With r²SCAN+rVV10, we obtain for Nb on the Ta site (site 2 of 2) in 6R-tantalum(IV) sulfide (12.5% Nb doping) (remark: doubtful: the cells may differ in a second way, such as a distortion that only some of them made, so their differences needn't come from the stated change) a mean density of states in a window of roughly ±0.4 eV centred on E_F of 0.480 states/eV per atom.